Calculated properties

At the SCAN level, Ti2NbCoIr2Al6 [Amm2] (remark: doubtful: it includes the strain energy of another functional's geometry) shows a formation energy of -0.74 eV/atom.
According to B3PW91, FrTlIBr [No. 10] has a calculated E_gap of 4.20 eV.
According to r²SCAN, ZnRh2Ga [No. 225] has a D(E) averaged from about 0.2 eV below to about 0.2 eV above E_F of 0.267 states/eV per atom and a mean carrier speed at the Fermi energy of 8.002 10⁵ m/s.
At the OFR2 level, Ta5Pb [No. 65] shows a D(E) averaged from about 0.2 eV below to about 0.2 eV above E_F of 0.703 states/eV per atom.
According to GGA-PBEsol, CdPb3Sn2S6 [No. 6] has a cell volume per atom of 24.2 A^3/atom.
According to HSEsol, Ba3Cd3SbAs2H3 [No. 146] has a calculated direct band gap of 1.788 eV, a directionally averaged hole effective mass (harmonic mean) of 0.344 m₀, a Hill-averaged shear modulus G_H of 29.90 GPa, a Young's modulus (Voigt–Reuss–Hill average) of 73.43 GPa, an elastic modulus C11 of 110.1 GPa and an elastic modulus C12 of 37.04 GPa.
According to r²SCAN, Pd3Zn [R-3m] has a cell volume per atom of 14.5 A^3/atom.
According to HSE, Au3Ag3Sn2 [P-6m2] (on the lattice of Ni3Ag3Sn2) has a D(E) averaged from about 0.2 eV below to about 0.2 eV above E_F of 0.195 states/eV per atom.
According to BEEF-vdW, TaNbCSe2 [P3m1] has a formation energy of -0.80 eV/atom.
According to rev-vdW-DF2, ordered Ba0.8Sr0.2Te [No. 166] has a bulk modulus K of 34 GPa.
At the r²SCAN-L level, HfNiP [No. 187] ((0001)-plane biaxial strain: +1.2%) shows a cell volume per atom of 14.6 A^3/atom.
According to optB86b-vdW, YRu2GeSi [No. 107] ((001)-plane biaxial strain: +1%) (remark: doubtful: the average over energy may be far from the value at the Fermi level itself, and can even change the other way) has a D(E) averaged from about 0.2 eV below to about 0.2 eV above E_F of 0.503 states/eV per atom.
At the MACE-MPA-0 (machine-learned potential) level, TiAuAl [No. 187] shows a lowest ω_opt(Γ) (< 0 if imaginary) of 101.8 1/cm.
At the N12 level, CaMg2PdPt [No. 63] shows a cell volume per atom of 20.3 A^3/atom.
According to PET-MAD-S 1.6 (machine-learned potential), B3PAsSb [No. 44] (at 9 GPa) has an average κ_L at 300 K of 225.8 W m⁻¹ K⁻¹ and a lattice thermal conductivity (κ_xx + κ_yy + κ_zz)/3 at 300 K with one isotope per element of 265.6 W m⁻¹ K⁻¹.
At the SG4 level, AgAl3 [No. 47] (remark: doubtful) shows a mean carrier speed at the Fermi energy of 11.42 10⁵ m/s.